DFT results

BaPaN2 [P4/nmm, #129] by r2SCAN+rVV10 -> calculated density 7.89 g cm⁻³, E_hull (compound itself excluded from the hull) 181 meV per atom, cohesive energy 6.00 eV/atom, density of states at the Fermi level 0.32 per eV per atom
NaTbMgHf2B5 [P-3m1] by r2SCAN+rVV10 -> calculated density 7.19 g cm⁻³, E_hull (compound itself excluded from the hull) 44 meV per atom, density of states at the Fermi level 0.25 per eV per atom
CuIn2PS2 [I-4m2] by DFT (r2SCAN) -> calculated density 4.73 g cm⁻³, E_hull (compound itself excluded from the hull) 16 meV per atom, cohesive energy 3.53 eV/atom
Mg2PtAl [P63/mmc] by DFT (r2SCAN) -> calculated density 6.35 g cm⁻³, E_hull (compound itself excluded from the hull) -65 meV per atom, cohesive energy 3.93 eV/atom, density of states at the Fermi level 0.27 per eV per atom
Sc4ZrN5 [P63/mmc, #194] by DFT (r2SCAN) -> calculated density 4.92 g cm⁻³, E_hull (compound itself excluded from the hull) 47 meV per atom, cohesive energy 6.70 eV/atom, density of states at the Fermi level 0.04 per eV per atom
ScNi4P3 [P4/mmm, #123] by DFT (r2SCAN) -> calculated density 6.21 g cm⁻³, E_hull (compound itself excluded from the hull) 22 meV per atom, cohesive energy 4.93 eV/atom, density of states at the Fermi level 0.55 per eV per atom
KHf4Ta2N9 [C2/m, #12] by DFT (r2SCAN) -> calculated density 8.24 g cm⁻³, E_hull (compound itself excluded from the hull) 44 meV per atom, cohesive energy 6.87 eV/atom
NaHf2RuO7 [Cmcm, #63] by DFT (r2SCAN) -> calculated density 7.66 g cm⁻³, E_hull (compound itself excluded from the hull) 90 meV per atom, cohesive energy 6.26 eV/atom